First-principles data

GaInSc₂N₄ in Amm2, -3.6% uniaxial strain along [100] by PET-OMat-S (machine-learned potential) -> volume 14.1 Å³/atom